Q: What does optB86b-vdW give for rhombohedral CHF₃ (R3m)?
A: The net spin moment is 0.00 μB/atom.

Task: estimate the PBEsol result for Mg2Ta7V2Be32C26 (P4/mmm).
Answer: net spin moment 0.00 μB/atom

Task: estimate the r2SCAN result for orthorhombic CaMnO₃ (Cmcm).
Answer: net spin moment 0.00 μB/atom

Q: What does r2SCAN give for monoclinic KBaAlO₃ (Cc)?
A: The net spin moment is 0.00 μB/atom.

Q: What does r2SCAN give for monoclinic SrIr₂O₅ (C2/m) (remark: the magnetic order is undecided)?
A: The net spin moment is 0.06 μB/atom.

Task: estimate the r2SCAN+rVV10 result for ZnSnSb2 (P-4m2).
Answer: net spin moment 0.00 μB/atom

Task: estimate the LDA result for hexagonal HfNb₃Mn₄Ge₄ (P-62m) (remark: the magnetic order is undecided).
Answer: net spin moment 0.00 μB/atom

Task: estimate the r2SCAN result for NbRuSn (F-43m).
Answer: net spin moment 0.00 μB/atom

Task: estimate the r2SCAN+D4 result for Ge2As2Te5 (P-3m1).
Answer: net spin moment 0.00 μB/atom

Q: What does r2SCAN give for orthorhombic Cu₂GaGe (Pmmn)?
A: The net spin moment is 0.00 μB/atom.

Task: estimate the r2SCAN result for hexagonal Zr₅O₃ (P-62m).
Answer: net spin moment 0.00 μB/atom

Q: What does r2SCAN give for monoclinic ScMoN₃ (C2/m)?
A: The net spin moment is 0.00 μB/atom.

Task: estimate the r2SCAN+U result for tetragonal NiWSiO₆ (I4₁/amd).
Answer: net spin moment 0.00 μB/atom

Q: What does r2SCAN give for orthorhombic TiGa₃Si₂ (Cmc2₁)?
A: The net spin moment is 0.00 μB/atom.

Q: What does r2SCAN+U give for monoclinic Ti₂NbO₅ (Cc)?
A: The net spin moment is 0.08 μB/atom.

Q: What does r2SCAN give for tetragonal BaMgSn₂Se₆ (I4/mcm)?
A: The net spin moment is 0.00 μB/atom.

Q: What does r2SCAN+U give for rhombohedral SrMn(CO₃)₂ (R-3)?
A: The net spin moment is 0.00 μB/atom.

Task: estimate the HSEsol result for cubic RbNa₃TiS₄ (P-43m).
Answer: net spin moment 0.00 μB/atom

Task: estimate the r2SCAN result for orthorhombic ScAl₂N₃ (Amm2).
Answer: net spin moment 0.00 μB/atom

Task: estimate the r2SCAN result for orthorhombic Ta₃CoB₄ (Pnma).
Answer: net spin moment 0.00 μB/atom

Q: What does r2SCAN+rVV10 give for rhombohedral Ba₂Hg₆Sc₃CrOs₄O₂₄ (R-3)?
A: The net spin moment is 0.07 μB/atom.

Task: estimate the r2SCAN result for orthorhombic MnFeRu₂ (Ama2).
Answer: net spin moment 0.04 μB/atom

Task: estimate the r2SCAN result for orthorhombic Cu₂PdGeO₅ (Pmma).
Answer: net spin moment 0.00 μB/atom

Task: estimate the r2SCAN result for monoclinic SrZn₂AsP (P2₁/m).
Answer: net spin moment 0.00 μB/atom